Calculated properties

At the r²SCAN+rVV10 level, a P atom (in a molecule with no bond to the surface; bonded to 3 O and C) of intact adsorbed BuPO3H2 on amorphous SiO2 with 4.1 OH per nm² (coverage 0.69 per nm²) (remark: one small patch, and a learned potential made the glass; the surface is metastable, as it has a lower form) shows a shortest P–O bond of 1.50 Å, a P-O bond length (max) of 1.59 Å, a P-C bond distance of 1.78 Å and a vertical position with respect to the top non-H surface atom prior to adsorption of 0.2 Å.
According to r²SCAN+rVV10, a P atom (bonded to 3 O and C) of gaseous butylphosphonic acid (BuPO3H2) (free gas-phase molecule) has a shortest P–O bond of 1.47 Å, a P-O bond length (max) of 1.60 Å and a P-C bond distance of 1.79 Å.